First-principles data

Within HSE03, the (100) surface of AgInBi (Immm) (4.2 Å film) is found to have a calculated energy gap of 0.00 eV. Within HISS, the (11-20) facet of Cd2Zn2S3Se (R3m) (10.0-Å-thick slab) is found to have a calculated energy gap of 3.10 eV. ZnGa2SiAs4 (I-42m) was studied in HSE06, where its calculated energy gap equals 1.61 eV. Within HSE06, the (100) facet of Ru2CoNiAl4 (I4/mmm) (8.3-Å-thick slab) is found to have a calculated energy gap of 0.00 eV. MoBiO4 (Pnc2) was studied in optB86b-vdW, where its calculated energy gap equals 0.00 eV. Within HSE06, the (100) surface of ScCo4Sb2 (P42/mnm) (10.9 Å film) is found to have a calculated energy gap of 0.00 eV. Ir3S2Te4 (C2/m) was studied in HSE06, where its calculated energy gap equals 0.00 eV. Mg3HfAu4 (P4/mmm) was studied in PBEsol, where its calculated energy gap equals 0.00 eV. The (010) facet of Rb2Au2SeTe (Amm2) (7.0-Å-thick slab) was studied in r2SCAN (remark: doubtful: the cells may differ in a second way, such as a distortion that only some of them made, so their differences needn't come from the stated change), where its calculated energy gap equals 2.23 eV. Within MS-PBEl, the (100) facet of magnesium sulfate (I-4) (5.2-Å-thick slab) is found to have a calculated energy gap of 6.23 eV. Within rVV10, a two-dimensional structure of TeSe2 (R-3m) (5L) (remark: doubtful: the gap is so narrow that the bands may be crossed or inverted) is found to have a calculated energy gap of 0.04 eV. Within OFR2, the (10-10) facet of ScPd2AgGa2 (P-3m1) (7.6-Å-thick slab) is found to have a calculated energy gap of 0.00 eV. Within HISS, a (010) surface slab of NiYb (~10 Å thick, outermost Ni replaced by Ag) is found to have a calculated energy gap of 0.00 eV. The (010) facet of PdZn5 (Amm2) (7.0-Å-thick slab) was studied in HSE06, where its calculated energy gap equals 0.00 eV. La2Rh2In (P4/mbm) was studied in PBEsol, where its calculated energy gap equals 0.00 eV. Within HSE06, the (100) facet of Rh2Cu5 (C2/c) (11.4-Å-thick slab) is found to have a calculated energy gap of 0.00 eV.